First-principles data

When Zn2Ti3O8 (P-1) is calculated with r²SCAN, the volume per atom is 10.3 Å3/atom.
We ran GGA-PBEsol on Ta7Nb2Cd3P6S6 (P-62m) and found that its net spin moment is 0.00 Bohr magnetons per atom.